Calculated properties

| formula | system | method | remark | (0/-1) defect level below the bottom of the conduction band [eV] | (0/-1) defect level above the top of the valence band [eV] |
|---|---|---|---|---|---|
| N on O's site in amorphous InGaZnO4 | at an O site originally bonded to Ga at 1.88 Å, Zn at 2.06 Å, Ga at 2.15 Å, In at 2.18 Å | HISS | a learned potential made the glass; not checked against measurements, and a related check on crystals missed; a single hole may be bound too weakly; one site in one model; may include the glass's own relaxation | 1.32 | 1.94 |